1. Mg6ZnIn2 (P-62m), (10-10) surface, 21.0 Å film: hybrid DFT (HSE06) (remark: doubtful: it includes the strain energy of another functional's geometry) surface formation energy 0.65 J/m²
2. orthorhombic Sc5PS4 (010) surface (Immm, no. 71), film 10.3 angstroms in thickness: DFT (r2SCAN) surface formation energy 0.69 J/m²
3. Nb2WSeS5 (Cm): HSE06+D3(BJ) (remark: doubtful: it includes the strain energy of another functional's geometry) mixing energy relative to Nb2WSe6 and Nb2WS6 in the C2/m structure 4.602 meV atom⁻¹
4. InAlNSb (P3m1), (11-20) surface, 5.8 Å film: TM (remark: doubtful: it includes the strain energy of another functional's geometry) surface formation energy 0.50 J/m²